DFT results

crystal  symmetry  method  result
In₃GaAl₄Sb₇As  #6  hybrid DFT (HSE06)  density 4.937 g cm⁻³; average nearest-neighbor distance ⟨d_NN⟩ 2.644 Å; lattice parameter a 7.657 Å; unit-cell edge length b 4.419 Å; c 14.63 Å; β (conventional cell) 100.0 °
SnCdHg2S4  I-4  hybrid DFT (HSE06)  density 5.687 g cm⁻³; average nearest-neighbor distance ⟨d_NN⟩ 2.597 Å; lattice parameter a 6.053 Å; c 12.12 Å; mean interatomic distance between mercury and its 4 nearest neighbouring atoms 2.579 Å; mean interatomic distance between cadmium and its 4 nearest neighbouring atoms 2.568 Å